| compound | space group | case | theory | remark | result |
|---|---|---|---|---|---|
| monoclinic Hg$_{3}$Cd$_{5}$Se$_{4}$Te$_{4}$ | Pm, No. 6 | As$_\text{Te}$ center (site 1 of 4), 1 in 8 | r²SCAN | - | computed gap between filled and empty levels 0.000 eV |
| Y3AlC | Pm-3m | N substituting for C, 1 in 8 | HSE | - | computed gap between filled and empty levels 0.000 eV |
| monoclinic PbCdK$_{2}$O$_{4}$ | P2/m, No. 10 | H$_\text{i}^{×}$ center, 32-atom cell | HSE | - | computed gap between filled and empty levels 0.000 eV |
| monoclinic Pt$_{2}$SnHfSe$_{8}$ | P2/m, No. 10 | Ga$_\text{Pt}$ center (site 2 of 2), 1 in 4 | LDA | - | computed gap between filled and empty levels 0.000 eV |
| orthorhombic AlSiP$_{3}$ | Pnma, No. 62 | Sb$_\text{P}$ center (2-fold site), 1 in 24 | GGA-PBEsol | - | computed gap between filled and empty levels 0.000 eV |
| keatite (SiO$_{2}$) | - | Ga$_\text{Si}$ center (site 1 of 2), 1 in 12 | HSE | doubtful | computed gap between filled and empty levels 0.189 eV |
| monoclinic Ga$_{4}$InNAs$_{4}$ | Cm, No. 8 | V$_\text{Ga}^{×}$ center (site 3 of 4), 30-atom cell | HSE | doubtful: the moment doesn't fit the electron count, so bands are partly filled on this k-mesh | computed gap between filled and empty levels 0.000 eV; net spin moment of the cell 1.5 μB; largest spin moment on one atom 0.138 μB |
| rhombohedral InGeTe | R$\bar{3}$m, No. 166 | Pb$_\text{In}$ center, 1 in 8 | PBEsol+D3(BJ) | - | computed gap between filled and empty levels 0.000 eV |
| tetragonal AlFe$_{2}$Mn | I4/mmm, No. 139 | - | optPBE-vdW | - | computed gap between filled and empty levels 0.061 eV |
| Sb4Te3 | C2/m | Mn substituting for Sb (site 4 of 4), 1 in 24 | LDA | doubtful: the moment doesn't fit the electron count, so bands are partly filled on this k-mesh | computed gap between filled and empty levels 0.000 eV |
| 1T-SnSe$_{2}$ | P$\bar{3}$m1, No. 164 | Sc$_\text{Sn}$ center, 1 in 9 | LDA | - | computed gap between filled and empty levels 0.000 eV |
| monoclinic ZrS$_{3}$ | P2$_{1}$/m, No. 11 | Mg$_\text{Zr}$ center, 1 in 8 | r2SCAN0 | - | computed gap between filled and empty levels 2.015 eV; net spin moment of the cell 2 μB; largest spin moment on one atom 0.358 μB |
| CsCl-type ZnTi | - | V$_\text{Zn}^{×}$ center, 32-atom cell | WC | - | computed gap between filled and empty levels 0.000 eV |
| wurtzite InSb | P63mc | Te substituting for In, 5.56% Te | optPBE-vdW | - | computed gap between filled and empty levels 0.000 eV |
| monoclinic Zn$_{3}$AsCl$_{3}$ | Pm, No. 6 | Ge$_\text{As}$ center, 1 in 4 | r²SCAN | - | computed gap between filled and empty levels 0.000 eV |
| monoclinic SnGe$_{3}$S$_{2}$Te$_{2}$ | Pm, No. 6 | - | GGA-PBEsol | - | computed gap between filled and empty levels 0.107 eV |